Computed values

Crystal  Space group  Case  Method  Result
CsCuSe₄  P2₁2₁2₁  neutral Se monovacancy (next to 1 Cu and 1 Se), 48-site supercell  HSE06  calculated widest band gap in the vicinity of the Fermi level 1.300 eV; calculated gap between the highest occupied and lowest unoccupied levels 1.300 eV
Ni₂ZrGe₂  I4/mmm  -  r²SCAN  unit cell dimension a 3.836 angstrom; c-axis lattice parameter 9.952 angstrom; ρ_calc 8.023 g/cm3; mean nearest-neighbor separation 2.438 angstrom; shortest interatomic distance 2.306 angstrom
Mg₂MnCl₆  C2/m  nanosheet, 1L  HISS  electron affinity 2.51 eV
SrLaRh₂N₂  P4̄m2  neutral N monovacancy, 24-site supercell  r²SCAN  average outward displacement of the defect's nearest neighbors -0.285 angstrom; largest displacement magnitude among host-lattice atoms 0.330 angstrom